{"compound": "GaP doped with Mg to 2×10¹³ cm⁻³ at a strain of +0.6%", "method": "VASP (r2SCAN)", "binding energy [meV]": 44.4, "freeze-out temperature [K]": 53.9}
{"compound": "Si with 3×10¹⁶ cm⁻³ Al at +0.36% strain", "method": "VASP (r2SCAN)", "binding energy [meV]": 40.6, "rms radius [nm]": 2.65, "freeze-out temperature [K]": 127}
{"compound": "InP with 5.5×10¹⁶ cm⁻³ Cd at +0.22% strain", "method": "VASP (PBEsol)", "binding energy [meV]": 41.2, "rms radius [nm]": 2.67, "freeze-out temperature [K]": 133}
{"compound": "InP containing 1.1×10¹⁵ zinc atoms per cm³ and subjected to +0.55% strain", "method": "VASP (PBEsol)", "binding energy [meV]": 33.7, "rms radius [nm]": 2.99, "freeze-out temperature [K]": 68.2}
{"compound": "GaAs doped with Ge to 1×10¹³ cm⁻³ at a strain of +0.26%", "method": "VASP (r2SCAN)", "binding energy [meV]": 28.8, "rms radius [nm]": 3.51, "freeze-out temperature [K]": 36.4}
{"compound": "Ca-doped InP (2×10¹⁴ cm⁻³) under +0.6% strain", "method": "VASP (r2SCAN)", "binding energy [meV]": 28.9, "rms radius [nm]": 3.38, "freeze-out temperature [K]": 48.3}
{"compound": "GaP with 1×10¹⁵ cm⁻³ Zn at +0.5% strain", "method": "VASP (r2SCAN)", "binding energy [meV]": 53.9, "rms radius [nm]": 2.14, "freeze-out temperature [K]": 93.5}
{"compound": "Si doped with 2×10¹⁴ cm⁻³ B under +0.45% strain", "method": "effective-mass theory with HSE06 parameters and dopant level", "binding energy [meV]": 35.6, "rms radius [nm]": 2.95}
{"compound": "InP with 2×10¹⁴ cm⁻³ Be at +0.6% strain", "method": "VASP (r2SCAN)", "binding energy [meV]": 34.0, "rms radius [nm]": 2.92, "freeze-out temperature [K]": 54.9}
{"compound": "Si:Ga ([Ga] = 3×10¹³ cm⁻³, strain ε = +0.3%)", "method": "VASP (PBEsol)", "binding energy [meV]": 43.2, "freeze-out temperature [K]": 54.9}
{"compound": "GaAs doped with silicon to 5×10¹⁶ cm⁻³ and strained by +0.3%", "method": "VASP (PBEsol)", "binding energy [meV]": 22.6, "rms radius [nm]": 4.32, "freeze-out temperature [K]": 103}
{"compound": "Mg-doped InP (1.8×10¹⁴ cm⁻³) under −0.165% strain", "method": "effective-mass theory with HSE06 parameters and dopant level", "binding energy [meV]": 35.4, "rms radius [nm]": 2.98}